[DD-r2SCAN] 4H-silicon carbide, (Sc_Si–Cl_C) defect complex, in its lowest form at each charge (remark: not checked against measurements): lowest principal value of the elastic dipole (positive if it expands the crystal) (charge 0) = 17.0 eV, middle principal value of the elastic dipole (positive if it expands the crystal) (charge 0) = 36.0 eV, highest principal value of the elastic dipole (positive if it expands the crystal) (charge 0) = 39.8 eV
[HSE06] B1 lead sulfide, point defect N_i: distance from the N atom to its nearest neighbour, S (charge +1) = 1.57 Å, distance from the N atom to its nearest neighbour, S (charge 0) = 1.63 Å, distance from the N atom to its nearest neighbour, S (charge -1) = 1.69 Å